Computed values

- β-phase Si3N4 (0001) surface with areal densities of 6.0 NH2/nm² and 6.0 NH/nm², band of the scissor of NH2 bonded to Si (2 modes per cell) at the reacting site after the step N-H* + HfCp(NMe2)3 → N-Hf(C5H5)(NMe2)2* + HNMe2, cell area 1.5 nm²: r2SCAN+rVV10 (remark: such values missed their lab check in r2SCAN+rVV10; the product may have lower forms) harmonic frequency ω of the band's lowest-frequency mode 1529 cm^-1, position of the band's highest-lying mode in the harmonic approximation 1547 cm^-1